{"formula": "SnPt4S3Se7", "sg": "P3m1, No. 156", "case": "Br-for-S substitution (site 2 of 3), 1/12 substitution", "xc": "r²SCAN+D3(BJ)", "lattice constant a [Å]": 3.698, "lattice constant c [Å]": 27.05, "mean distance from the doped site to its 3 nearest neighbours [Å]": 2.663, "change in volume per atom [%]": 0.663}
{"formula": "hafnium copper carbide (Hf3CuC)", "sg": "Cmcm, No. 63", "case": "(110)-oriented surface, 9.5 Å thick layer", "xc": "r2SCAN", "density of states within about 0.2 eV of the Fermi level [states/eV per atom]": 0.674}
{"formula": "IrPTe", "sg": "P213, No. 198", "xc": "HSE06", "theoretical band gap [eV]": 1.52}
{"formula": "indium aluminum nitride (In4Al3N7)", "sg": "I-4m2, No. 119", "case": "Ti-for-In substitution (site 1 of 2), Ti doping level: 12.5%", "xc": "r2SCAN", "lattice constant a [Å]": 3.315, "lattice constant c [Å]": 33.17, "mean distance from the doped site to its 4 nearest neighbours [Å]": 1.943, "change in volume per atom [%]": -1.063}
{"formula": "Au-Ag-Cu-Sn compound Au4AgCu2Sn5", "sg": "P3m1, No. 156", "case": "Ga-for-Au substitution (site 2 of 4), 1/12 substitution", "xc": "r²SCAN+SOC", "density of states within about 0.4 eV of the Fermi level [states/eV per atom]": 0.366}
{"formula": "lutetium platinum phosphide (LuPtP)", "sg": "P-6m2, No. 187", "xc": "HSE12s+SOC", "density of states within about 0.2 eV of the Fermi level [states/eV per atom]": 0.293, "mean Fermi velocity [10⁵ m/s]": 6.929}
{"formula": "Cs2IrCl4Br2", "sg": "I4/mmm, No. 139", "case": "(101)-oriented surface, 11.9 Å thick layer", "xc": "HSE06", "theoretical band gap [eV]": 1.28}
{"formula": "Cs3H2F", "sg": "I4/mmm, No. 139", "case": "(100)-oriented surface, 6.5 Å thick layer", "xc": "HLE17", "electron affinity [eV]": 1.21}